Q: What does r2SCAN+U give for MoSnCrO6 (space group P42nm, #102)?
A: The gap slope with pressure is -3.0 meV/GPa, the calculated gap slope with log volume is 0.69 eV, the log moment slope with log volume is 0.29 and the hydrostatic bulk modulus is 226 GPa.

Q: What does DFT (r2SCAN) give for Al4AuNi (space group P4/mmm, #123)?
A: The volume is 16.5 Å³/atom.

Q: What does r2SCAN+U+rVV10 give for SnNiRb2Br6 (space group Fm-3m, #225)?
A: The formation energy is -1.23 eV/atom.

Task: estimate the DFT (r2SCAN) result for GaVNb14 (space group P4/mmm, #123).
Answer: quadrupole coupling size (Ga) 1.31 MHz and highest NQR line (Ga) 0.654 MHz

Q: What does r2SCAN+rVV10 give for AlBi2Se4Br (space group C2/m, #12)?
A: The hole mass (along b) is 0.53 m_e, the hole mass (at 6° from [101]) is 0.56 m_e and the hole mass (at 13° from [10−1]) is 2.3 m_e.

Q: What does r2SCAN+rVV10 shifted to the HSE06 gap give for GaSiAsS (space group P3m1)?
A: The calculated onset above band gap is 0.66 eV, the onset of direct absorption at 10 per μm is 3.06 eV, the direct absorption at 589 nm is 0.00 per μm and the efficiency of an ideal solar cell 0.5 μm thick by direct absorption is 10.8 %.

Q: What does DFT (r2SCAN) give for FeEuNaH6 (space group F-43m, #216)?
A: The nearest neighbours (Fe–H) is 1.59 Å, the nearest neighbours (Eu–H) is 2.52 Å and the nearest neighbours (Na–H) is 2.52 Å.

Q: What does DFT (r2SCAN) give for YZnGa (space group Immm)?
A: The electrons per atom (filled shells, Y 4d) is 2.3, the band centre from the Fermi level (filled shells, Y 4d) is -2.11 eV, the electrons per atom (filled shells, Zn 3d) is 9.9, the band centre from the Fermi level (filled shells, Zn 3d) is -7.47 eV, the electrons per atom (filled shells, Ga 4s) is 1.2 and the band centre from the Fermi level (filled shells, Ga 4s) is -6.77 eV.

Q: What does DFT (r2SCAN) give for AuPd12Fe6 (space group R-3, #148)?
A: The states at the Fermi level is 0.61 per eV per atom.

Q: What does DFT (r2SCAN) give for V3Cr13 (space group Amm2)?
A: The net magnetic moment is 0.07 μB/atom.

Task: estimate the r2SCAN + SOC result for Zn(NH3)CO3 (space group Pna21, #33).
Answer: r2SCAN gap with the coupling 4.42 eV

Q: What does r2SCAN shifted to the HSE06 gap give for WDyB4 (space group Pbam, #55)?
A: The refractive index at 589 nm (along a) is 3.55, the refractive index at 589 nm (along b) is 4.09 and the refractive index at 589 nm (along c) is 3.73.